Computed values

r²SCAN+rVV10 predicts that TeS2 (R-3m) has a mean atoms-in-molecules (AIM) charge on Te of 1.24 e and a mean atoms-in-molecules (AIM) charge on S of -0.62 e. r²SCAN+rVV10 predicts that Cs2Li2PbBr6 (C2/m, #12) has a mean atoms-in-molecules (AIM) charge on Cs of 0.86 e, a mean atoms-in-molecules (AIM) charge on Li of 0.89 e, a mean atoms-in-molecules (AIM) charge on Pb of 1.22 e and a mean atoms-in-molecules (AIM) charge on Br of -0.79 e. r2SCAN meta-GGA predicts that Zn2Ge3O8 (P4_332, #212) has a mean atoms-in-molecules (AIM) charge on Zn of 1.37 e, a mean atoms-in-molecules (AIM) charge on Ge of 2.54 e and a mean atoms-in-molecules (AIM) charge on O of -1.29 e. r2SCAN meta-GGA predicts that LaRh2B (P6_222, #180) has a mean atoms-in-molecules (AIM) charge on La of 1.52 e, a mean atoms-in-molecules (AIM) charge on Rh of -0.68 e and a mean atoms-in-molecules (AIM) charge on B of -0.16 e. r2SCAN meta-GGA gives La2ZnGa7 (P-4m2, #115) a mean atoms-in-molecules (AIM) charge on La of 1.47 e, a mean atoms-in-molecules (AIM) charge on Zn of -0.22 e and a mean atoms-in-molecules (AIM) charge on Ga of -0.39 e. r2SCAN meta-GGA gives CaAgIn (Imm2, #44) a mean atoms-in-molecules (AIM) charge on Ca of 1.40 e, a mean atoms-in-molecules (AIM) charge on Ag of -0.83 e and a mean atoms-in-molecules (AIM) charge on In of -0.56 e. r2SCAN meta-GGA gives Au4Al2Sn (R-3m, #166) a mean atoms-in-molecules (AIM) charge on Au of -1.11 e, a mean atoms-in-molecules (AIM) charge on Al of 1.92 e and a mean atoms-in-molecules (AIM) charge on Sn of 0.59 e. r2SCAN meta-GGA predicts that CaPd2In4 (Pnma, #62) has a mean atoms-in-molecules (AIM) charge on Ca of 1.37 e, a mean atoms-in-molecules (AIM) charge on Pd of -1.01 e and a mean atoms-in-molecules (AIM) charge on In of 0.16 e. r2SCAN meta-GGA predicts that Ca2Pd2Ga (C2/c, #15) has a mean atoms-in-molecules (AIM) charge on Ca of 1.36 e, a mean atoms-in-molecules (AIM) charge on Pd of -1.21 e and a mean atoms-in-molecules (AIM) charge on Ga of -0.31 e. r²SCAN+rVV10 gives Cs2BiTe3 (Cmcm, #63) a mean atoms-in-molecules (AIM) charge on Cs of 0.77 e, a mean atoms-in-molecules (AIM) charge on Bi of 0.72 e and a mean atoms-in-molecules (AIM) charge on Te of -0.76 e. r²SCAN+rVV10 gives Sr2Sb2S5 (Ima2, #46) a mean atoms-in-molecules (AIM) charge on Sr of 1.57 e, a mean atoms-in-molecules (AIM) charge on Sb of 1.21 e and a mean atoms-in-molecules (AIM) charge on S of -1.11 e. r²SCAN+rVV10 predicts that Yb3P2S8 (P-3m1, #164) has a mean atoms-in-molecules (AIM) charge on Yb of 1.60 e, a mean atoms-in-molecules (AIM) charge on P of 1.30 e and a mean atoms-in-molecules (AIM) charge on S of -0.93 e.